Calculated properties

Within LDA, perovskite (SrTiO3)_4 containing 1 substitutional Hf at Ti positions ((001) film coherently strained to LaNiO3, space group P4, pseudocubic axes with a ≤ b) (remark: not checked against measurements; for one orientation of the dopants; omits the quantum motion that keeps real SrTiO3 non-polar; includes local shifts around the defects) is found to have a mean Ti polar displacement ⟨u_a⟩ of 0.000 Å, a b component of the average Ti polar displacement of 0.000 Å and a polar displacement parallel to c averaged over titanium sites of 0.119 Å.
Within RPBE//rev-vdW-DF2, the (100) surface of CuAl (C2/m) (outer planes as cut: Cu/Cu/Al/Al at depths of 0.0/0.2/1.0/1.3 Å, axes: 12.1 × 4.1 × 6.9 Å) (remark: not checked against measurements) is found to have a work function φ of 4.0 eV.
Within r2SCAN-D4//ωB97X-D3(BJ), the gas-phase dissociative ionization e⁻ + ZrCl4(py) → ZrCl4⁺ + pyridine + 2 e⁻ (py: pyridine) (remark: not checked against measurements) is found to have a thermochemical threshold at 0 K of 12.01 eV.
CH3CH(CH3)OH* → CH3CH(CH2)OH* + H* on Rh(111) was studied in r2SCAN+rVV10//rev-vdW-DF2 (remark: not checked against measurements; the slab's lower magnetic state isn't used), where its reaction energy for separately adsorbed reactants and products equals -0.11 eV.
Within r²SCAN, an interstitial O2 molecule in amorphous Ga-Zn oxide (Ga:Zn = 1:5) (at a site beside a void where it rests at charge 0 as a triplet O2 molecule, with O bonded to no metal, and O bonded to Zn at 2.46 Å) (remark: a learned potential made the glass; not checked against measurements, and a related check on crystals missed; one site in one model; includes a lasting rearrangement of the glass) is found to have an effective Hubbard correlation energy U of the defect of 0.45 eV.
An O atom (bonded to 2 In and 1 Ga; 2.49 Å from the defect) at interstitial H (charge -1; as H on metal; nearest metals In at 2.0 Å, Ga at 2.1 Å, In at 2.2 Å, Ga at 2.6 Å and Ga at 3.0 Å) in amorphous In-Ga-Zn-O (In:Ga:Zn = 2:2:1) was studied in LAK on r2SCAN geometries (remark: such values missed their lab check; a learned potential made the glass; usually not the lowest form at this charge), where its ¹⁷O C_Q equals -3.70 MHz.
An O atom (bonded to 1 Si at 1.59 Å and 2 Hf at 2.13 to 2.47 Å; 1.0 Å into the amorphous SiO2 from the SiO2/HfO2 interface nearest the channel's upper face) in a stack of HfO2/SiO2/Si(110) was studied in r2SCAN ΔSCF on HSE06 geometries (remark: atoms' shifts narrowly missed their lab check; one small model of the interface), where its O 1s photoelectron peak shift in binding energy, zeroed at the mean line within the amorphous SiO2 film on the channel's upper side equals -0.91 eV.
Within HSE06 (relaxed in HSE06), one H2O molecule incorporated in a-In2O3 (intact or as two OH groups) (at a site beside a void where it rests at charge 0 as two hydroxyls, with O bonded to In at 2.14 Å, In at 2.21 Å, In at 2.64 Å, and O bonded to In at 2.25 Å, In at 2.29 Å, In at 2.30 Å, Fermi level at the conduction band minimum, against water vapour) (remark: a learned potential made the glass; not checked against measurements, and a related check on crystals missed; without dispersion; one site in one model; includes a lasting rearrangement of the glass) is found to have an E_form, charge state 0 of -1.35 eV.